Calculated properties

We ran DD-r2SCAN on an Au–N defect pair (Au_{Si}–N_{Si}) in diamond cubic elemental silicon (Fd-3m) (in its lowest form at each charge) and found that its P_min (q = +1, E_F at VBM), lowest principal value of the elastic dipole tensor P_ij (P > 0 for expansion) is -21.7 eV, its intermediate principal component of the defect elastic dipole in charge state +1, Fermi energy at the valence-band maximum, positive for a defect that expands the host is -13.5 eV and its highest elastic dipole principal value for the defect with charge +1, Fermi level at the top of the valence band (expansion positive) is 1.5 eV.
We ran harmonic transition-state theory on RPBE//rev-vdW-DF2 on CH3CH2OH* → CH3CH2O* + H* on acac-precovered Ir(111) (3.1 acac/nm²) (1.61 nm² cell, acac: acetylacetonate) (remark: the layer has a lower arrangement that the search missed; the layer rearranges into a lower form than its reference; the search may have missed a lower arrangement of the layer; the reactant is unbound in this method, so this means little) and found that its log10 of the rate constant of the forward reaction in s⁻¹ at 200 °C is 6.4, its log10 of the rate constant of the forward reaction in s⁻¹ at 300 °C is 7.6 and its log10 of the rate constant of the forward reaction in s⁻¹ at 400 °C is 8.5.
We ran B2GP-PLYP-D3(BJ)//ωB97X-D3(BJ) on the gas-phase ion-pair formation e⁻ + NiCl2(tmeda) → NiCl2⁻ + tmeda⁺ + e⁻ (tmeda: tetramethylethylenediamine) (remark: not checked against measurements) and found that its thermodynamic energy threshold E_thr at 0 K is 6.09 eV.
When PtSSe stacked AbC CaB on a SnS2 layer, its S side down and Se side up (S-Pt-Se) (sites lettered from the bottom, anions in capitals, strained to a common lattice) is calculated with rev-vdW-DF2 (remark: not checked against measurements; sensitive to the choice of valence shells), the stacking energy relative to AbC AbC is 106.15 meV per unit cell and the interlayer spacing d (between the facing atomic planes) is 3.613 Å.
We ran PBEsol at r2SCAN's lattice on a Si–O defect pair (Si_{Y}–O_{i}) in C-type yttrium sesquioxide (charge +1, C1 symmetry, local vibrational mode: the highest of 5, mainly a stretch of O-O) (remark: its lab check passed, but had no case like this) and found that its harmonic frequency is 923 cm⁻¹.
We ran r2SCAN+rVV10 on rescaled rev-vdW-DF2 geometries on interstitial phosphorus just below the titanium (0001) surface (1.9 P atoms/nm², most stable site 2.15 to 4.3 Å deep) (remark: the same calculation in rev-vdW-DF2 missed its lab check on pure metals; magnetic, but relaxed without spin; a whole plane shifted sideways, so it may depend on the slab's size) and found that its absorption energy of P relative to PH3(g) − 3/2 H2(g) (negative = exothermic) is -1.82 eV and its relative energy vs. surface P is 0.71 eV.
We ran RPBE on rescaled rev-vdW-DF2 geometries on P diffusion into the W(110) surface (1.8 P atoms/nm², from its most stable site on the surface to that 2.15 to 4.3 Å deep) (remark: not checked against measurements; the saddle leads to a state with a displaced host atom) and found that its overall barrier height excluding zero-point energy is 8.33 eV.
When Si on Hf's site in HfO2 (Pca21) (net spin 0 μB at charge 0 and 1 μB at charge -1, in a metastable form at charge 0) is calculated with r2SCAN meta-GGA (remark: from an extrapolated curve; such values missed their lab check), the reorganisation energy λ for q = -1, starting at the q = 0 equilibrium geometry is 1.64 eV and the Huang–Rhys factor in charge state -1, starting from the geometry of charge state 0 is 58.
When the recoil ejection of O from the surface of fluorinated wurtzite ZnO(0001), with 5.6 bridging F per nm² (kick along the outward normal to the O atom, which has 4 O-Zn bonds to the surface and lies 1.69 Å below the highest atom, 1.08 nm² cell at 0 K) is calculated with r2SCAN meta-GGA, the mean length of its O-Zn bonds to the surface before the kick is 2.02 Å, the net Bader charge of the kicked oxygen atom prior to recoil is -1.25 e and the average net atomic charge (Bader) per Zn atom bonded to it before the recoil is applied is 1.32 e.
When Hf–O bond cleavage in Hf(OH)F2-OHf(OH)3 (a cluster model of HfO2) by HF2⁻ in aqueous solution (3 further explicit waters, etchant at 1 mol/L, a path on which the metal first binds the new group) is calculated with ωB97M-V/SMD//B3LYP-D4 (remark: this method missed its lab check; the metal has fewer neighbors than in many solids, so may react far more easily than its film; the metal may hold too few waters; ωB97M-V's barriers on metals are below measured ones; forms with a further bridge, which can be much lower, were left out), the gas-phase electronic energy term in the Gibbs free energy barrier ΔG‡ at 25 °C is 57.8 kJ/mol, the implicit solvation contribution to the free energy barrier at 25 °C is -4.7 kJ/mol, the contribution of the zero-point energy change to the free energy of activation at 25 °C is 0.0 kJ/mol, the ΔH_therm contribution to ΔG‡(25 °C) is -3.3 kJ/mol and the activation entropy term −TΔS‡ at 25 °C is 8.8 kJ/mol.
When the reaction SiH2I2* → SiH2I* + I* on Si-terminated TaSi2(10-12) precovered with 6.5 I per nm² (1.53 nm² cell) is calculated with rev-vdW-DF2 (remark: this method missed its lab check on clean surfaces' barriers; the surface itself rearranges; the layer rearranges into a higher form than its reference, and a lower one may exist; the barrier may be far too high, as the path may not begin at the reactant's lowest pose; the search may have missed a lower arrangement of the layer), the reverse reaction barrier with respect to separately adsorbed products is 0.95 eV.
When P on Si's site with added H near the interface of HfO2/SiO2 on Si(001) (7.2 Å into the Si from interface 1, the upper (001) face of Si against SiO2) is calculated with HISS (remark: one site in one model; a metastable level in HSE06; the passivant doesn't stay bonded at the defect; the same calculation in HSE06 missed its lab check), the E(+2/+1) − E_V, with E_V of Si is 0.60 eV and the E(+1/0) − E_V, with E_V of Si is 0.42 eV.
We ran GGA-PBEsol on a 6-atom Nb cluster on TiN(111) terminated by a complete O layer at the positions of the next N layer (lowest form found, unreacted with the surface) (remark: the same calculation in r2SCAN+rVV10 missed its lab check; a larger cell may hold a lower, longer shape; an idealized termination) and found that its binding energy per atom relative to isolated adatoms (positive = bound) is -0.13 eV, its energy to remove one atom from the cluster as an isolated adatom is 0.65 eV and its E_form per atom (vs. bulk metal) is 1.72 eV.
We ran PBEsol on HSE06 geometries on an O vacancy with added 2 H (charge +2; 1.3 Å into the amorphous In3GaZn2O8 from the interface; nearest its centre are In at 0.5 Å, O at 1.8 Å and O at 1.9 Å) in a stack of HfO2 on In3GaZn2O8 (both amorphous) (remark: atoms' shifts narrowly missed their lab check; one small model of the interface) and found that its defect-induced O 1s BE shift without final-state effects (one atom 3.9 Å from the defect center, higher signed value of the 2 site types there) is 0.84 eV, its initial-state shift in the 1s binding energy of one oxygen atom caused by the defect centered 4.1 Å away is 0.57 eV, its initial-state shift in the 1s binding energy of one oxygen atom caused by the defect centered 4.6 Å away is 0.25 eV, its initial-state shift in the 4f binding energy of one hafnium atom caused by the defect centered 4.9 Å away is 0.33 eV, its initial-state shift in the 1s binding energy of one oxygen atom caused by the defect centered 5.0 Å away is 0.34 eV and its initial-state shift in the 1s binding energy of one oxygen atom caused by the defect centered 5.3 Å away is 0.39 eV.
When Fe on La's site in hexagonal La2O3 (P-3m1) (net spin 6 μB at charge +1 and 5 μB at charge 0) is calculated with r2SCAN meta-GGA (remark: the spin is unsure; the host also self-traps holes; from an extrapolated curve; such barriers missed their lab check, and real ones can be far lower), the classical barrier for hole capture at charge state 0 (configuration-coordinate diagram) is 0.15 eV and the Marcus barrier height for hole trapping at the defect with charge 0 is 0.17 eV.
We ran r2SCAN+rVV10 on one Cd atom on free-standing monolayer graphene with a pore from four removed atoms (one C and its three nearest neighbours) edged by 6 atoms each bearing one H (where it lands) and found that its r_min(Cd–H) is 3.29 Å.
We ran r2SCAN+rVV10 on the reaction Si-C + CH3OH → Si-OCH3 + H-C of one molecule with one Si-C bond in OSG network (SiCOH) of composition Si32C16O48H32 whose bridging units are 25% CH2 (at one 1.86 Å bond picked for a low transition state, with the attacked Si bonded to 3 O and 1 C, and the leaving C to 2 H and 2 Si at angles of 110°, 110° and 112° to the bond, with the molecule beside it, before it reacts) (remark: the glass is a bond-switching model) and found that its Bader charge on the attacked Si atom is 3.14 e, its q_Bader(leaving C) is -1.52 e, its Bader effective charge of the O atom originating from the molecule is -1.20 e and its Bader charge on the transferred H atom is 0.63 e.
We ran ωB97M-V/C-PCM//B3LYP-D4 on the oxidative attack of aqueous H2O2, together with HF, on the Ge–Si bond of the SiGe model cluster GeH(SiH3)2-SiH3 (3 further explicit waters, etchant at 1 mol/L, its parts already together, multistep oxidation) (remark: this method missed its lab check; the change with temperature is unreliable; ωB97M-V's barriers for Ge and SiGe are far above those from measured etch rates) and found that its log10 of the reaction rate per bond in 1/s from the Eyring equation at 80 °C with the preassociated etchant complex at 1 M is -8.7.
When an In atom (bonded to 5 O at 2.06 to 2.18 Å) in amorphous InGaZnO_x (In/Ga/Zn molar ratio 1/3/6) (defect-free, quenched sample 8) is calculated with r2SCAN meta-GGA (remark: such values missed their lab check, which had only other elements; a learned potential made the glass), the ¹¹⁵In quadrupolar coupling constant C_Q is 302 MHz and the electric field gradient asymmetry parameter is 0.48.
When the surface reaction SiHCl3* → SiHCl2* + Cl* on silicon-terminated tetragonal MoSi2(112) precovered with 4.0 N(CH3)2/nm² (1.24 nm² cell) is calculated with harmonic transition-state theory on optB88-vdW//rev-vdW-DF2 (remark: the same calculation in rev-vdW-DF2 missed its lab check on clean surfaces' barriers; the barrier may be too low, as DFT didn't follow the whole path), the log10 of the rate constant of the forward reaction in s⁻¹ at 200 °C is 2.9, the log10 of the rate constant of the forward reaction in s⁻¹ at 300 °C is 4.7, the log10 of the rate constant of the forward reaction in s⁻¹ at 400 °C is 6.0, the log₁₀(k_−1/s⁻¹), reverse step, per site with θ = 1 for each reacting adsorbate, T = 300 °C is 1.8 and the log₁₀ of the reaction probability per gas-surface collision at 300 °C, without blocking by the layer is -7.7.
We ran ωB97M-V/C-PCM//B3LYP-D4 on the aqueous cleavage of the Ge-O bond of Ge(GeH3)3-OH (a cluster model of germanium) by HF2⁻ (3 further explicit waters, etchant at 1 mol/L, associative path) (remark: this method missed its lab check; the change with temperature is unreliable) and found that its log10(k_Eyring/s⁻¹) per bond at 80 °C with 1 mol/L etchant is 4.7.
When an O vacancy with added 2 F near the interface of amorphous Al2O3 on SnO(001) (2.7 Å into the SnO from interface 1) is calculated with HISS (remark: one site in one model; includes a wider rearrangement of the stack; a lower state of another sort isn't counted; its depth differs with its charge; not checked against measurements), the E_b relative to 2 isolated F atoms (E_b > 0 if bound), E_F at the valence band maximum of SnO is 7.79 eV, the dissociation energy into 2 free F atoms, Fermi level at midgap of SnO is 8.19 eV and the binding energy of 2 F atoms with respect to free atoms, positive for bound, Fermi level at the SnO conduction-band edge is 8.59 eV.
We ran harmonic transition-state theory on RPBE//rev-vdW-DF2 on H2O2* dissociation to 2 OH* on Rh(111) pre-covered with 6.0 Cl atoms/nm² (1.01 nm² cell) (remark: an adsorbed state may be short-lived; the saddle has no imaginary mode on a rigid slab; the saddle is mainly another motion than the bond's breaking) and found that its log10 of the rate constant of the forward reaction in s⁻¹ at 200 °C is 9.7, its log10 of the rate constant of the forward reaction in s⁻¹ at 300 °C is 10.0 and its log10 of the rate constant of the forward reaction in s⁻¹ at 400 °C is 10.1.
When the gas-phase dissociation AsMe2(NHtBu) → AsMe2 + NHtBu is calculated with r2SCAN-D4//ωB97X-D3(BJ) (remark: not checked against measurements), the BDE at 0 K is 2.47 eV.
When Be on Ga's site next to a vacancy of N in wurtzite GaN (P63mc) (charge +1, spin 1/2, about C3v symmetry, nucleus: Be with 3 N at 1.71 Å, part of the defect, 3.71 Å from the atom with the most spin) is calculated with HSE06 hybrid DFT (remark: this charge is never the stable one), the principal ⁹Be hyperfine coupling smallest in magnitude is -0.32 MHz, the principal ⁹Be hyperfine coupling of middle magnitude is 0.60 MHz and the largest in absolute value of the three ⁹Be principal hyperfine couplings is 0.60 MHz.
We ran ωB97X-D3(BJ) on gaseous W(O)Et4 (name: tetraethyloxotungsten) and found that its θ_max(C–W–O) is 126 deg.
We ran r2SCAN meta-GGA on tantalum(III) nitride (TaN) (P-6m2) (WC-type structure, in tension along [2-1-13], other stresses relaxed) (remark: past the first instability in r2SCAN) and found that its true stress at 15% tensile strain is 48.0 GPa, its true stress at 17.5% tensile strain is 48.8 GPa, its true stress at 20% tensile strain is 48.1 GPa and its true stress at 22.5% tensile strain is 46.1 GPa.
When Mg diffusion by exchange with a vacancy in niobium subnitride (Nb2N) (P-31m) (on Nb's site, paired with a vacancy of Nb) is calculated with RPBE on r2SCAN geometries (remark: not checked against measurements; activation energies built on it missed their lab check), the migration barrier within the (001) plane is 3.11 eV, the upper limit on the migration energy for diffusion in all three dimensions is 3.58 eV and the highest saddle-point energy for solute jumps, relative to the most stable solute–vacancy pair is 1.41 eV.
When Ru_i in amorphous As2Se3 (charge 0, mean over cells' lowest sites) is calculated with HSE06 on r2SCAN geometries (remark: not checked against measurements; a learned potential made the glass; the guest binds to a flaw of the glass in some cells), the incorporation energy relative to an isolated Ru atom is -5.91 eV.
We ran RPBE on r2SCAN geometries on In_i in amorphous Ti42Si8N50 (relaxed from the largest voids, mean over sites) (remark: the same calculation in r2SCAN missed its lab check; a learned potential made the glass; single hops understate the barrier to diffusion) and found that its min E_m (single hop) is 2.15 eV and its E_sol at the TS of the minimum-barrier hop (vs. bulk In) is 3.55 eV.
When an O atom (bonded to 1 In, 2 Ga and 1 Zn; to 1 In, 1 Ga and 1 Zn without the defect; 3.64 Å from the defect) at an O vacancy (charge 0; the missing O was bonded to 2 Ga and 2 Zn; nearest metals Zn at 1.5 Å, Ga at 1.5 Å, Zn at 2.3 Å, Ga at 2.3 Å and Ga at 3.5 Å) in amorphous In-Ga-Zn oxide (In:Ga:Zn = 1:3:2) is calculated with r2SCAN meta-GGA (remark: such values missed their lab check; a learned potential made the glass; the sign means little, as η is near 1), the ¹⁷O C_Q is 3.14 MHz and the electric field gradient asymmetry parameter is 0.99.
When gaseous AsO2(OH) (name: hydroxodioxoarsenic) is calculated with G0W0@ωB97X-D3(BJ)//ωB97X-D3(BJ), the electron binding energy of occupied level 1, numbered downward from the highest with degenerate levels taken together is 12.3 eV, the electron binding energy of occupied level 2, numbered downward from the highest with degenerate levels taken together is 12.8 eV, the electron binding energy of occupied level 3, numbered downward from the highest with degenerate levels taken together is 13.4 eV, the electron binding energy of occupied level 4, numbered downward from the highest with degenerate levels taken together is 14.5 eV, the electron binding energy of occupied level 5, numbered downward from the highest with degenerate levels taken together is 15.4 eV and the electron binding energy of occupied level 6, numbered downward from the highest with degenerate levels taken together is 15.8 eV.